At the DFT-HSE06 level, B on Si's site next to interstitial Co in diamond cubic Si (space group Fd-3m) (charge 0, spin 1, about C3v symmetry, nucleus: Co with 1 B at 2.17 Å and 9 Si at 2.44 to 2.79 Å, part of the defect and with the most spin) (remark: transition-metal guests' couplings missed their lab check; the orbital term is left out, and may be large) shows an isotropic hyperfine coupling constant of ⁵⁹Co of -129 MHz and a ⁵⁹Co dipolar hyperfine term A_dip (A_∥ = A_iso + 2A_dip) of 5.96 MHz.